First-principles data

Q: What does r²SCAN give for HfFeIrGa (space group F-43m)?
A: The formation energy per atom is -0.5 eV atom⁻¹.

Q: What does r²SCAN give for tetragonal V4SbSe8 (space group I-4m2, No. 119)?
A: The formation energy per atom is -0.8 eV atom⁻¹.

Q: What does r²SCAN+U give for triclinic Cu4W3MoO16 (space group P1, No. 1)?
A: The formation energy per atom is -1.7 eV atom⁻¹.

Task: estimate the r²SCAN+rVV10 result for monoclinic Cs2LuP2S7 (space group C2, No. 5).
Answer: formation energy per atom -1.2 eV atom⁻¹

Q: What does r²SCAN+rVV10 give for C10H11CdNO8 (space group P-1)?
A: The formation energy per atom is -0.7 eV atom⁻¹.

Task: estimate the r²SCAN result for trigonal SrGaNpO6 (space group P-31c, No. 163).
Answer: formation energy per atom -2.6 eV atom⁻¹

Q: What does r²SCAN+U give for K3CeSb2O6 (space group P-3m1)?
A: The formation energy per atom is -2.2 eV atom⁻¹.

Task: estimate the r²SCAN result for trigonal CsGdCr2O8 (space group P-3m1, No. 164).
Answer: formation energy per atom -2.4 eV atom⁻¹

Q: What does r²SCAN+U give for monoclinic Cu3Mn3Te2O16 (space group Cm, No. 8)?
A: The formation energy per atom is -1.2 eV atom⁻¹.

Task: estimate the r²SCAN+rVV10 result for cubic Fr2LiDyI6 (space group Fm-3m, No. 225).
Answer: formation energy per atom -1.7 eV atom⁻¹

Task: estimate the r²SCAN result for tetragonal BaSr2In2 (space group P4/mbm, No. 127).
Answer: formation energy per atom -0.4 eV atom⁻¹

Q: What does r²SCAN give for orthorhombic HfCo6Ga5 (space group Cmmm, No. 65)?
A: The formation energy per atom is -0.3 eV atom⁻¹.

Task: estimate the r²SCAN result for monoclinic Sc2Pd3Ga2 (space group C2/m, No. 12).
Answer: formation energy per atom -0.8 eV atom⁻¹

Task: estimate the r²SCAN result for Ca2CuSi3 (space group Fmmm).
Answer: formation energy per atom -0.6 eV atom⁻¹

Task: estimate the r²SCAN result for rhombohedral MnAu6Zn12 (space group R-3, No. 148).
Answer: formation energy per atom -0.2 eV atom⁻¹

Q: What does r²SCAN give for hexagonal Ti3Ir2Ga3 (space group P-62m, No. 189)?
A: The formation energy per atom is -0.7 eV atom⁻¹.

Task: estimate the r²SCAN+rVV10 result for orthorhombic Ba3PbTe4 (space group Pmmm, No. 47).
Answer: formation energy per atom -1.7 eV atom⁻¹

Q: What does r²SCAN+rVV10 give for monoclinic Rb2Er2HfTe6 (space group C2/m, No. 12)?
A: The formation energy per atom is -1.4 eV atom⁻¹.

Q: What does r²SCAN give for CrFeAl (space group I4mm)?
A: The formation energy per atom is 0.0 eV atom⁻¹.

Q: What does r²SCAN give for Ag6ZnGa8 (space group R-3)?
A: The formation energy per atom is 0.1 eV atom⁻¹.

Q: What does r²SCAN give for orthorhombic BaAg4Ga2 (space group Cmmm, No. 65)?
A: The formation energy per atom is -0.2 eV atom⁻¹.

Q: What does r²SCAN give for rhombohedral CaAg9Sn2 (space group R-3m, No. 166)?
A: The formation energy per atom is 0.0 eV atom⁻¹.

Task: estimate the r²SCAN result for rhombohedral ScZrP2 (space group R-3m, No. 166).
Answer: formation energy per atom -1.6 eV atom⁻¹

Task: estimate the r²SCAN+rVV10 result for tetragonal Cs2TeI4Cl2 (space group I4/mmm, No. 139).
Answer: formation energy per atom -1.2 eV atom⁻¹

Task: estimate the r²SCAN result for monoclinic NiInSn3 (space group C2/m, No. 12).
Answer: formation energy per atom 0.0 eV atom⁻¹

Task: estimate the r²SCAN+rVV10 result for Rb2Sc2Sb2O (space group I4/mmm).
Answer: formation energy per atom -1.5 eV atom⁻¹

Q: What does r²SCAN give for cubic TaRh2Cu (space group Fm-3m, No. 225)?
A: The formation energy per atom is -0.5 eV atom⁻¹.

Task: estimate the r²SCAN+rVV10 result for orthorhombic Ba4AsCl5 (space group Immm, No. 71).
Answer: formation energy per atom -2.6 eV atom⁻¹

Q: What does r²SCAN+rVV10 give for TaNi2Se2S (space group P21/m)?
A: The formation energy per atom is -0.7 eV atom⁻¹.

Q: What does r²SCAN+rVV10 give for RbAuH2F8 (space group C2/m)?
A: The formation energy per atom is -1.7 eV atom⁻¹.

Q: What does r²SCAN give for cubic Fe3PtO (space group Pm-3m, No. 221)?
A: The formation energy per atom is -0.4 eV atom⁻¹.

Task: estimate the r²SCAN result for Y6Cu5Ag (space group Cmmm).
Answer: formation energy per atom -0.2 eV atom⁻¹